formula, space group, theory, magnetic moment [μ_B/atom]
Al4 Co2 Cu1, C2/m, HSE06, 0.40